Calculated properties

At the HSEsol level, TlYSe2 (space group R-3m) shows a calculated energy gap of 1.61 eV.